Computed values

With transition-state theory with Eckart tunneling on PBE0-D3(BJ)//ωB97X-D3(BJ) (ωB97X-V for some structures), we obtain for the gas-phase oxidative addition Ru(cymene) + NH3 → RuH(cymene)(NH2) (cymene: p-cymene) (remark: the same calculation in ωB97M-V missed its lab check on rates; needs a change of spin, so may be far slower; may be far slower at low pressure) a log10 of the rate constant in cm³ molecule⁻¹ s⁻¹ (100 °C, triplet path, high-pressure limit) of -13.9, a log10 of the rate constant in cm³ molecule⁻¹ s⁻¹ (200 °C, triplet path, high-pressure limit) of -13.8, a log10 of the rate constant in cm³ molecule⁻¹ s⁻¹ (300 °C, triplet path, high-pressure limit) of -13.7 and a log10 of the rate constant in cm³ molecule⁻¹ s⁻¹ (400 °C, triplet path, high-pressure limit) of -13.6.

With transition-state theory with Eckart tunneling on ωB97M-V//ωB97X-D3(BJ), we obtain for the gas-phase ligand exchange Ir(CH2CHCH2)(CO)3 + SiH2Cl2 → IrCl(CO)3 + SiH2ClCH2CHCH2 (remark: not checked against measurements; part of the path wasn't followed, so the barrier may be higher) a log10 of the rate constant in cm³ molecule⁻¹ s⁻¹ (100 °C, high-pressure limit) of -30.5, a log10 of the rate constant in cm³ molecule⁻¹ s⁻¹ (200 °C, high-pressure limit) of -27.3, a log10 of the rate constant in cm³ molecule⁻¹ s⁻¹ (300 °C, high-pressure limit) of -25.2 and a log10 of the rate constant in cm³ molecule⁻¹ s⁻¹ (400 °C, high-pressure limit) of -23.7.

Calculations on the gas-phase reaction Si(CH3)3(NHSi(CH3)3) + cyclo[NHSiH2NHSiH2] → Si(CH3)3(cyclo[NSiH2NHSiH2]) + Si(CH3)3(NH2) (second reactant: a molecular model of a silazane ring of two Si; surface modeled: silicon nitride) with transition-state theory with Eckart tunneling on PBE0-D3(BJ)//ωB97X-D3(BJ) (remark: not checked against measurements; a structure keeps a stray imaginary mode) yield a log10 of the rate constant in cm³ molecule⁻¹ s⁻¹ (100 °C, high-pressure limit) of -34.8, a log10 of the rate constant in cm³ molecule⁻¹ s⁻¹ (200 °C, high-pressure limit) of -30.9, a log10 of the rate constant in cm³ molecule⁻¹ s⁻¹ (300 °C, high-pressure limit) of -28.4 and a log10 of the rate constant in cm³ molecule⁻¹ s⁻¹ (400 °C, high-pressure limit) of -26.6.

Calculations on the gas-phase abstraction MoCl5 + H → MoCl4 + HCl with transition-state theory with Eckart tunneling on r2SCAN-D4//ωB97X-D3(BJ) (remark: not checked against measurements) yield a log10 of the rate constant in cm³ molecule⁻¹ s⁻¹ (100 °C, high-pressure limit) of -8.8, a log10 of the rate constant in cm³ molecule⁻¹ s⁻¹ (200 °C, high-pressure limit) of -9.0, a log10 of the rate constant in cm³ molecule⁻¹ s⁻¹ (300 °C, high-pressure limit) of -9.1 and a log10 of the rate constant in cm³ molecule⁻¹ s⁻¹ (400 °C, high-pressure limit) of -9.2.

With transition-state theory with Eckart tunneling on ωB97M-V//ωB97X-D3(BJ), we obtain for the gas-phase reaction Hf(CH3O)3Cp + SiF(OH)(OSiH3)2 → Hf(OSiF(OSiH3)2)(CH3O)2Cp + CH3OH (second reactant: a molecular model of a silanol beside a fluoride; surface modeled: silica) (remark: not checked against measurements; overstated, as the saddle lies below the reactants) a log10 of the rate constant in cm³ molecule⁻¹ s⁻¹ (100 °C, high-pressure limit) of -12.3, a log10 of the rate constant in cm³ molecule⁻¹ s⁻¹ (200 °C, high-pressure limit) of -13.6, a log10 of the rate constant in cm³ molecule⁻¹ s⁻¹ (300 °C, high-pressure limit) of -14.5 and a log10 of the rate constant in cm³ molecule⁻¹ s⁻¹ (400 °C, high-pressure limit) of -15.0.

With transition-state theory with Eckart tunneling on CCSD(T)//ωB97X-D3(BJ), we obtain for the homogeneous gas reaction in which InF3 and BH3 swap ligands to yield InHF2 and BH2F (remark: not checked against measurements; in ωB97M-V at 300 °C it's limited by collisions, so only an upper bound; overstated, as the saddle lies below the reactants; its basis overbinds saddles with such heavy atoms, so the barrier is probably too low) a log10 of the rate constant in cm³ molecule⁻¹ s⁻¹ (100 °C, high-pressure limit) of -9.2, a log10 of the rate constant in cm³ molecule⁻¹ s⁻¹ (200 °C, high-pressure limit) of -9.2, a log10 of the rate constant in cm³ molecule⁻¹ s⁻¹ (300 °C, high-pressure limit) of -9.1 and a log10 of the rate constant in cm³ molecule⁻¹ s⁻¹ (400 °C, high-pressure limit) of -9.1.

With transition-state theory with Eckart tunneling on CCSD(T)//ωB97X-D3(BJ), we obtain for the homogeneous gas reaction in which SiHCl3 and AlI3 swap ligands to yield SiCl3I and AlHI2 (remark: not checked against measurements; its basis overbinds saddles with such heavy atoms, so the barrier is probably too low) a log10 of the rate constant in cm³ molecule⁻¹ s⁻¹ (100 °C, high-pressure limit) of -28.9, a log10 of the rate constant in cm³ molecule⁻¹ s⁻¹ (200 °C, high-pressure limit) of -26.1, a log10 of the rate constant in cm³ molecule⁻¹ s⁻¹ (300 °C, high-pressure limit) of -24.2 and a log10 of the rate constant in cm³ molecule⁻¹ s⁻¹ (400 °C, high-pressure limit) of -22.9.

Calculations on the homogeneous gas reaction in which BBr3 and BH3 swap ligands to yield BHBr2 and BH2Br with transition-state theory with Eckart tunneling on PBE0-D3(BJ)//ωB97X-D3(BJ) (remark: not checked against measurements; overstated, as the saddle lies below the reactants) yield a log10 of the rate constant in cm³ molecule⁻¹ s⁻¹ (100 °C, high-pressure limit) of -10.4, a log10 of the rate constant in cm³ molecule⁻¹ s⁻¹ (200 °C, high-pressure limit) of -10.9, a log10 of the rate constant in cm³ molecule⁻¹ s⁻¹ (300 °C, high-pressure limit) of -11.1 and a log10 of the rate constant in cm³ molecule⁻¹ s⁻¹ (400 °C, high-pressure limit) of -11.3.

Calculations on the gas-phase silylation reaction ZrF4 + SiH4 → Zr(SiH3)F3 + HF with transition-state theory with Eckart tunneling on ωB97M-V//ωB97X-D3(BJ) (remark: not checked against measurements) yield a log10 of the rate constant in cm³ molecule⁻¹ s⁻¹ (100 °C, high-pressure limit) of -41.2, a log10 of the rate constant in cm³ molecule⁻¹ s⁻¹ (200 °C, high-pressure limit) of -35.0, a log10 of the rate constant in cm³ molecule⁻¹ s⁻¹ (300 °C, high-pressure limit) of -30.9 and a log10 of the rate constant in cm³ molecule⁻¹ s⁻¹ (400 °C, high-pressure limit) of -28.0.

Calculations on the gas-phase silylation reaction AlF3 + SiH4 → Al(SiH3)F2 + HF with transition-state theory with Eckart tunneling on r2SCAN-D4//ωB97X-D3(BJ) (remark: not checked against measurements) yield a log10 of the rate constant in cm³ molecule⁻¹ s⁻¹ (100 °C, high-pressure limit) of -31.9, a log10 of the rate constant in cm³ molecule⁻¹ s⁻¹ (200 °C, high-pressure limit) of -27.7, a log10 of the rate constant in cm³ molecule⁻¹ s⁻¹ (300 °C, high-pressure limit) of -24.9 and a log10 of the rate constant in cm³ molecule⁻¹ s⁻¹ (400 °C, high-pressure limit) of -22.9.

Calculations on the gas-phase silylation reaction SiH2I2 + SiH4 → SiH3SiHI2 + H2 with transition-state theory with Eckart tunneling on PBE0-D3(BJ)//ωB97X-D3(BJ) (remark: not checked against measurements) yield a log10 of the rate constant in cm³ molecule⁻¹ s⁻¹ (100 °C, high-pressure limit) of -46.1, a log10 of the rate constant in cm³ molecule⁻¹ s⁻¹ (200 °C, high-pressure limit) of -39.2, a log10 of the rate constant in cm³ molecule⁻¹ s⁻¹ (300 °C, high-pressure limit) of -34.6 and a log10 of the rate constant in cm³ molecule⁻¹ s⁻¹ (400 °C, high-pressure limit) of -31.3.

With transition-state theory with Eckart tunneling on PW6B95-D3(BJ)//ωB97X-D3(BJ) (ωB97X-V for some structures), we obtain for the gas-phase reaction MoCl5 + Si(NH2)4 → Mo(NHSi(NH2)3)Cl4 + HCl (second reactant: a molecular model of an amino group; surface modeled: silicon nitride) (remark: not checked against measurements; another of the model's groups binds in the highest saddle, which may lie too low; overstated, as the saddle lies below the reactants) a log10 of the rate constant in cm³ molecule⁻¹ s⁻¹ (100 °C, high-pressure limit) of -14.1, a log10 of the rate constant in cm³ molecule⁻¹ s⁻¹ (200 °C, high-pressure limit) of -14.5, a log10 of the rate constant in cm³ molecule⁻¹ s⁻¹ (300 °C, high-pressure limit) of -14.8 and a log10 of the rate constant in cm³ molecule⁻¹ s⁻¹ (400 °C, high-pressure limit) of -15.0.